Formula	Method	Remark	Result
surface decomposition of Al(C2H5)* to Al* + C2H5* on the mixed Al/Rh termination of RhAl(110)	harmonic transition-state theory on RPBE//rev-vdW-DF2	-	log10 of the forward rate constant in s⁻¹ (200 °C) -6.9; log10 of the forward rate constant in s⁻¹ (300 °C) -3.6; log10 of the forward rate constant in s⁻¹ (400 °C) -1.3; log10 of the backward rate constant in s⁻¹ (300 °C, per site at unit coverages) 7.7
Mo(321) slab carrying adsorbed Mo(cyclo[CCHCHCHCH])	optB88-vdW//rev-vdW-DF2	the same calculation in rev-vdW-DF2 missed its lab check	formation energy (against Mo(s), CH4(g) and H2(g)) 4.20 eV